DFT results

formula	system	method	remark	result
R8 Ge (11-20)	12.5 Å thick hydrogen-passivated film	DFT (LDA)	doubtful: it includes the strain energy of another functional's geometry	surface energy referenced to the bulk and molecular H2 0.328 J/m^2
CoNiSi2	thin film exposing the (110) face, t_film ≈ 9 Å, surface ∥ parent {110}_tet, Fe replacing the outermost Co	DFT-r2SCAN	-	DOS near EF (about ±0.2 eV) 0.523 states/eV per atom; spin polarization near EF -45.34 %; largest local spin magnetic moment μ_spin 2.180 Bohr magnetons